First-principles data

| Compound | Space group | Case | Method | Remark | Result |
|---|---|---|---|---|---|
| corundum (aluminium oxide) | - | C substitutional on O, charge -2, atom: O with 3 Al at 1.77 to 1.85 Å, 2.1 Å from the defect | r²SCAN ΔSCF | such values missed their lab check | ΔBE(O 1s) vs. defect-free bulk -1.74 eV; initial-state component of the oxygen 1s XPS chemical shift, referenced to the defect-free host -1.88 eV; core-hole screening component of the oxygen 1s XPS chemical shift vs. the defect-free crystal 0.14 eV |
| bismuth-doped ZrO2 in the polar Pca2_1 phase, Bi on 6.25% of cation sites with compensating V_O on 1.56% of O sites | - | stress-free, one quasi-random Zr30Bi2O63 cell, uniform polarization reversal through the tetragonal structure | r²SCAN+rVV10 | not checked against measurements | polarization switching barrier 51.6 meV per formula unit; relative energy of the reversed state (initial state = 0, dopants not redistributed) 41.7 meV per formula unit; Ps along c (ΔP/2) 46.7 μC/cm² |
| isolated slab with 6 metal-atom layers built from bulk ferroelectric Pca21 ZrO2 in the (001) orientation | - | polar axis c, with 2 H2O taken up on each face and 1 × (H⁺ taken off on the positive face and H⁺ added on the negative face) per 27 Å² cell | HSE06 on r²SCAN+rVV10 geometries | this method missed its lab check; sensitive to the arrangement of H; the k-mesh can miss a band edge | ionization energy (IE) from the bulk VBM at the face with positive polarization charge 6.82 eV; ionization energy (IE) from the bulk VBM at the face with negative polarization charge 6.18 eV |
| Pt | Fm-3m | free-standing 0.58 nm diameter [111] nanowire, 12 atoms per repeat | PBEsol | its moments gain little, and may vanish with more k-points | N(EF) 2.51 states/(eV atom) |